Crystal & System & Method & Maximum restoring force on the O atom [eV/Å] & Height of the O atom above its initial position when the force peaks [Å] & Polar ejection angle θ as the O clears the surface [°] & Lateral KE of the ejected O as it comes clear [eV] & Slab kinetic energy as the O atom clears the surface [eV] & Δr$_{max}$ of the slab atoms as the ejected O comes clear [Å] \\
\hline
(100) surface of TiN, initially bare, where 2.8 N per nm² are each replaced by 2 O & recoil ejection of O from the surface, kick along the outward normal to the O atom, which has 1 O-Ti bond to the surface and is outermost, 0.71 nm² cell at 0 K, one trajectory after a recoil of 8.519 eV & r2SCAN molecular dynamics & 6.79 & 0.44 & 1 & 0.00 & 0.12 & 0.38 \\
bare tetragonal SrTiO3(001), TiO2-ended & recoil ejection of O from the surface, kick along the outward normal to the O atom, which has 2 O-Sr and 2 O-Ti bonds to the surface and is outermost, 1.21 nm² cell at 0 K, one trajectory after a recoil of 10.23 eV & r2SCAN molecular dynamics & 4.76 & 1.52 & 37 & 0.28 & 1.23 & 0.50 \\